Computed values

1. amorphous form of InGaZnO<sub>4</sub>, Ga atom (with a share of the trapped electrons; neighbours O at 1.92, 1.93, 1.95 and 2.02 Å; nearest metal Zn at 3.07 Å; 1.85 Å from the defect) at an O vacancy (charge 0; the missing O was bonded to 3 In and 1 Ga; nearest metals Ga at 1.8 Å, In at 2.0 Å, In at 2.3 Å, In at 2.6 Å and Ga at 3.6 Å): LAK ΔSCF on r²SCAN geometries (remark: not checked against measurements; a learned potential made the glass; it may ionize in a larger cell) Ga 2p BE shift vs. mean Ga BE of the defect-free film -0.27 eV
2. amorphous form of Ga<sub>2</sub>O<sub>3</sub>, Ga atom (with a share of the trapped electrons; neighbours O at 1.89, 1.89 and 1.92 Å; nearest metal Ga at 2.44 Å; 2.37 Å from the defect) at interstitial H (charge -1; as a hydroxyl; nearest metals Ga at 2.4 Å, Ga at 2.5 Å, Ga at 2.5 Å, Ga at 2.6 Å and Ga at 2.7 Å): HSE06 ΔSCF on r²SCAN geometries (remark: not checked against measurements; a learned potential made the glass; metals trap two of the electrons, and in HSE06 such forms are almost never as stable as charge +1; includes a lasting rearrangement of the glass; without the cell's charged background, about 0.2 eV higher per unit of positive charge) Ga 2p BE shift vs. mean Ga BE of the defect-free film -0.35 eV